First-principles data

a-HfO2 with a surface OH coverage of 6.7 per nm², reaction O-H* + HfCp2Me2 → O-Hf(C5H5)Me2* + CpH (HfCp2Me2 = bis(cyclopentadienyl)dimethylhafnium) at a full inhibitor layer of bis(dimethylamino)dimethylsilane (bound by SiMe2(NMe2)2 + H* → SiC4H12N* + C2H7N; 1.7 per nm²), less one molecule per cell,, 1.19 nm² cell, gas at 10 Pa
functional: transition-state theory on r²SCAN+rVV10
remark: not checked against measurements; from a constrained structure, not a true saddle; one patch of a glass that a learned potential made; with estimated vibrations
log10 of the forward prefactor in s⁻¹ at 250 °C, with the adsorbed state as the initial state: 11.3
log10 k_fwd (k_fwd in s⁻¹, adsorbed reactant) at 250 °C: -6.8